Computed values

a free-standing (100) film of 6 cation layers cut from non-polar orthorhombic (Pbcn) HfO2 (indexed on a 4.9 × 5.7 × 5.2 Å cell, at +1.5% biaxial strain, bare) was studied in r²SCAN on r²SCAN+rVV10 geometries (remark: not checked against measurements), where its surface energy (mean of both faces, relative to the equally strained crystal) equals 2.0 J/m^2, its ΔE vs. unstrained bulk m-phase (P21/c) equals 726.0 meV per cation, its E_bulk(parent crystal, same strain) − E_bulk(monoclinic P21/c, unstrained) equals 97.4 meV per cation and its magnitude of the vacuum-level step across the film equals 0.00 eV.